Formula; Case; Theory; Remark; Result
reaction Ru(dmbd)(CO)3* → Ru(CO)3* + dmbd* on Ru(0001) precovered with 10.1 H per nm²; 1.59 nm² cell, dmbd: 2,3-dimethylbutadiene; rev-vdW-DF2; "this method missed its lab check on clean surfaces' barriers; a ligand is bound by another atom than usual; the search may have missed a lower arrangement of the layer; a lower path may have been missed; only an estimate, as no saddle converged"; activation barrier from the adsorbed reactant 0.95 eV
reaction MoO2(acac)2* → MoO2(CH3C(O)CC(CH3)O)(acac)* + H* on Mo(110) precovered with 4.6 H per nm²; 1.75 nm² cell, acac: acetylacetonate; r2SCAN+rVV10//rev-vdW-DF2; "the same calculation in rev-vdW-DF2 missed its lab check on clean surfaces' barriers; an adsorbed state may be short-lived"; activation barrier from the adsorbed reactant 0.76 eV
surface reaction RhCl(PF3)2_ads → Rh(PF3)2_ads + Cl_ads on Rh(111) with 15.9 × 10¹⁴ cm⁻² of preadsorbed Zn; simulation cell of 1.57 nm² in the surface plane; rev-vdW-DF2; "this method missed its lab check on clean surfaces' barriers; it may split as it lands"; activation barrier from the adsorbed reactant 0.11 eV
IrH(PF3)4(a) → IrH(PF3)3(a) + PF3(a) on Ir(111) precovered with 5.6 × 10¹⁴ NH/cm²; simulation cell of 1.61 nm² in the surface plane; optB88-vdW//rev-vdW-DF2; "the same calculation in rev-vdW-DF2 missed its lab check on clean surfaces' barriers; the layer has a lower arrangement that the search missed; the barrier may be too high, as the path starts above the reactants' lowest state; the layer rearranges into a higher form than its reference, and a lower one may exist; the search may have missed a lower arrangement of the layer; a lower path, on which other bonds change too, may exist; only an estimate, as no saddle converged"; "activation barrier from the adsorbed reactant 0.73 eV; energy of the transition state relative to the gas-phase reactant -0.30 eV"
reaction Ni(CH2CHCH)(Cp)* → Ni(Cp)* + CH2CHCH* on Al-terminated NiAl(100); -; optB88-vdW//rev-vdW-DF2; "the same calculation in rev-vdW-DF2 missed its lab check; an earlier saddle may be higher"; activation barrier from the adsorbed reactant 0.17 eV
CH3NC(CH2)N* → CH3NC(CH)N* + H* on Al/Cu-terminated θ-CuAl2(101); -; optB88-vdW//rev-vdW-DF2; the same calculation in rev-vdW-DF2 missed its lab check; activation barrier from the adsorbed reactant 1.11 eV
H transfer from adsorbed SiHI2 to the Mo/Si-terminated tetragonal MoSi2(110) surface to give SiI2* and H*; -; r2SCAN+rVV10//rev-vdW-DF2; the same calculation in rev-vdW-DF2 missed its lab check; activation barrier from the adsorbed reactant 0.91 eV
loss of one H atom from adsorbed NH3 to the surface, forming NH2* and H*, on Si-terminated Mo5Si3(110); -; rev-vdW-DF2; this method missed its lab check; "activation barrier from the adsorbed reactant 0.88 eV; energy of the transition state relative to the gas-phase reactant -0.05 eV"
CO2–H bond-breaking step COOH* → CO2* + H* on Al-terminated D023-ZrAl3(110); -; rev-vdW-DF2; this method missed its lab check; activation barrier from the adsorbed reactant 1.23 eV
Hf(HBr)(NH)Br3* → Hf(NH)Br3* + HBr* on Hf/N-terminated HfN(100); -; rev-vdW-DF2; "this method missed its lab check; freeing the products takes more than this barrier; only an estimate, as no saddle converged; a reactant or product has no intact minimum"; activation barrier from the adsorbed reactant 0.26 eV
reaction SiN(CH3)2* → N(CH3)2* + Si* on Sc/Si-terminated ScSi(010) (axes c < a < b); -; rev-vdW-DF2; this method missed its lab check; activation barrier from the adsorbed reactant 0.35 eV
surface dissociation step CHCOH* + * → CHCO* + H* on Al/Ru-terminated RuAl(110); -; r2SCAN+rVV10//rev-vdW-DF2; "the same calculation in rev-vdW-DF2 missed its lab check; the slab's lower magnetic state isn't used"; "activation barrier from the adsorbed reactant 1.01 eV; energy of the transition state relative to the gas-phase reactant -2.73 eV"
MoOCl4* → MoCl4* + O* on the Si-terminated Mo3Si(110) surface with 3.0 N(CH3)2/nm² preadsorbed; simulation cell of 1.35 nm² in the surface plane; rev-vdW-DF2; "this method missed its lab check on clean surfaces' barriers; the barrier may be too high, as the path starts above the reactants' lowest state; the saddle has no imaginary mode on a rigid slab; the layer rearranges into a higher form than its reference, and a lower one may exist"; "activation barrier from the adsorbed reactant 0.48 eV; energy of the transition state relative to the gas-phase reactant -2.63 eV; energy of the transition state less that on the clean surface, both relative to the gas 0.39 eV"
reaction Ni(dmap)2* → Ni(CH3N(CH3)CH2C(CH3)O)(dmap)* + H* on Ni/Si-terminated NiSi(111) precovered with 2.6 Si per nm²; 1.54 nm² cell, dmap: 1-dimethylamino-2-propoxide; RPBE//rev-vdW-DF2; the barrier may be too high, as the path starts above the reactants' lowest state; "activation barrier from the adsorbed reactant 0.98 eV; energy of the transition state relative to the gas-phase reactant 0.68 eV"
the reaction Sc(Me-amd)Cp2* → ScCp2* + Me-amd* on Al/Sc-terminated Al3Sc(111) precovered with 2.0 Me-amd per nm²; 2.03 nm² cell, Me-amd: N,N'-dimethylacetamidinate; r2SCAN+rVV10//rev-vdW-DF2; the same calculation in rev-vdW-DF2 missed its lab check on clean surfaces' barriers; "activation barrier from the adsorbed reactant 2.73 eV; energy of the transition state relative to the gas-phase reactant 1.82 eV"
hydrogen loss from the Cp ligand on Si/Ti-terminated Ti5Si3(0001) (C₅H₅* → cyclo[CCHCHCHCH]* + H*); -; r2SCAN+rVV10//rev-vdW-DF2; "the same calculation in rev-vdW-DF2 missed its lab check; run without spin, with rev-vdW-DF2's change with spin added; the program warned about an electronic state"; activation barrier from the adsorbed reactant 0.78 eV
reaction Al(acac)I2* → AlI2* + acac* on Al/Cu-terminated η2-CuAl(001) (axes b < c < a); acac: acetylacetonate; optB88-vdW//rev-vdW-DF2; the same calculation in rev-vdW-DF2 missed its lab check; "activation barrier from the adsorbed reactant 0.84 eV; energy of the transition state relative to the gas-phase reactant -1.75 eV"